Crystal  Space group  Method  Result
AlI3  R-3, no. 148  a calculation of effective masses (r2SCAN on HSE06+D3's structure, without spin-orbit coupling)  avg. mh* 1.33 m_e; conduction-band density of states effective mass 0.81 m_e; lightest principal electron mass 0.72 m_e; maximum directional electron effective mass 1.11 m_e; energy separation to the next conduction band at the CBM 1.47 eV; DOS effective mass md* for holes 4.30 m_e
ordered GeAs0.75P1.25  Cm, no. 8  r2SCAN+rVV10, averaged at 300 K  avg. mh* 0.93 m_e